DFT results

formula & symmetry & system & theory & remark & result & experiment \\
\hline
Ga₀.₅In₀.₅Se & P6₃/mmc, #194 & random mixed crystal & r2SCAN+rVV10 & - & V/N 27.1 Å3/atom & - \\
Y3BiO7 & P-1 & Bi on Y's site, site 2i at 0.46 0.99 0.25, in equilibrium with the phases into which the crystal would decompose & r2SCAN with HSE06 band edges & further charges may be stable & formation energy for E_F in the middle of the band gap 0.36 eV & - \\
AuCrTe₄(100) slab & P2/m, #10 & Te-terminated, with Te and AuCr beneath & r2SCAN+rVV10 & - & E_vac − E_F 5.49 eV & - \\
AgIn₅S₈ & F-43m, #216 & In_Ag, growth conditions most conducive to defect formation & r2SCAN with HSE06 band edges & further charges may be stable; Its formation energy is below zero at every Fermi level, so either the crystal takes up this defect in bulk, or a competing phase that would limit it isn't listed & formation energy for E_F in the middle of the band gap -2.01 eV & - \\
Al₄Ba₂CuIr(100) slab & Amm2, #38 & terminated by half a layer of BaCu, with Al beneath & r2SCAN & - & isotropic surface stress f (tensile positive) -0.2 N/m & - \\
antimony trisulfide (Sb₂S₃) & P-1, #2 & Mg_Sb, Wyckoff 2i, x = 0.39, y = 0.37, z = 0.83, growth conditions giving the defect its lowest formation energy & r2SCAN+rVV10 with HSE06 band edges & - & formation energy for E_F in the middle of the band gap 1.40 eV & - \\
tetragonal tin monoxide & - & migration of the chromium interstitial, q=0, unpaired electrons: 2 & HSE06 & At the lowest form or the saddle a carrier is only weakly bound, and spreads over much of the supercell; If the spin changes on the way, to 4 unpaired electrons, the barrier in r2SCAN in the smaller cell could be as low as 1.52 eV & migration barrier within the (0 0 1) plane 2.13 eV & - \\
alpha-TiNBr & Pmmn & C on N's site & r2SCAN+rVV10 with HSE06 band edges & further charges may be stable & (+3/-1) defect level above the top of the valence band 0.88 eV; (+3/-1) defect level below the bottom of the conduction band 0.72 eV & - \\
molybdenum trioxide (MoO₃) & Cmcm, #63 & (010)-oriented surface, O-terminated, with Mo beneath, from the bulk band edges & HSE06 & - & electron affinity 7.90 eV & MoO3 (Pnma): electron affinity 6.4 eV \\
zinc-blende indium phosphide & - & migration of the platinum interstitial, q=0 & RPA+ on HSE06's orbitals & - & E_mig for diffusion in three dimensions 0.86 eV & - \\
bixbyite indium oxide & Ia-3, #206 & Si_In-Zr_In associate & r2SCAN & - & binding energy E_b (Si_In⁺¹ + Zr_In⁺¹ → (Si_In-Zr_In)⁺², energy released on pairing) -0.11 eV & - \\
HfZrO4 & Pc & Al on Zr's site next to Ti on Hf's site, an ordered alloy & r2SCAN & the host may rearrange around Al_Zr–Ti_Hf(+1) & binding energy E_b (Al_Zr⁰ + Ti_Hf⁺¹ → (Al_Zr-Ti_Hf)⁺¹, energy released on pairing) 0.19 eV & - \\
Al₄CoGe₂Sc₂(103) slab & I4/mmm, #139 & Sc-terminated, with Al beneath & r2SCAN & - & E_vac − E_F 3.32 eV & - \\
Al₁₀Co₂Y(111) slab & Cmcm, #63 & YAl-terminated, with Al beneath & r2SCAN & - & E_vac − E_F 3.75 eV & - \\
wurtzite ZnO & P63mc & interstitial N & HSE06 & further charges may be stable & (+3/+1) defect level above the top of the valence band 0.25 eV; (+3/+1) defect level below the bottom of the conduction band 2.27 eV; (+1/0) defect level above the top of the valence band 1.93 eV; (+1/0) defect level below the bottom of the conduction band 0.60 eV & - \\
K₂NiO₂(001) slab & I4/mmm, #139 & K-terminated, with O beneath & r2SCAN+U & - & isotropic surface stress f (tensile positive) 0.7 N/m & - \\
Ge7Si9 & Pm & Si vacancy, site 1a at 0.13 0 0.12 & r2SCAN with HSE06 band edges & - & number of unpaired electrons (q = 0) 2; number of unpaired electrons (q = -1) 1 & - \\
Bi₅La₃Ti(10-11) slab & P6₃/mcm, #193 & LaBi-terminated, with Bi beneath & r2SCAN+rVV10 & - & E_vac − E_F 3.73 eV & - \\
Ga₃SnSr₂Zn₄(001) slab & P-4m2, #115 & Zn-terminated, with GaSn beneath & r2SCAN & - & E_vac − E_F 3.76 eV & - \\
CClLaN₂ & P2₁/m, #11 & Si_N, Wyck. 2e, frac. coords [0.57, 0.25, 0.84] & r2SCAN with HSE06 band edges & - & (0/-1) defect level above the top of the valence band 2.59 eV; (0/-1) defect level below the bottom of the conduction band 2.07 eV & - \\
C₄CaMg₃O₁₂ & R32, #155 & Al_Mg & r2SCAN with HSE06 band edges & - & (-2/-3) defect level above the top of the valence band 6.28 eV; (-2/-3) defect level below the bottom of the conduction band 0.76 eV & - \\
wurtzite gallium nitride & P6₃mc, #186 & Al_Ga-V_N associate & r2SCAN & - & metastable (+3/+2) defect level above the top of the valence band 0.00 eV; metastable (+2/+1) defect level above the top of the valence band -0.09 eV & - \\
BaGa₂Si₂Sr(0001) slab & P-3m1, #164 & terminated by half a layer of Ba, with Ga beneath & r2SCAN & - & isotropic surface stress f (tensile positive) 0.9 N/m & - \\
In₂S₂Te(001) slab & I4₁md, #109 & terminated by half a layer of In, with 2 S beneath, from the bulk band edges & r2SCAN+rVV10 & - & ionisation energy 6.14 eV & - \\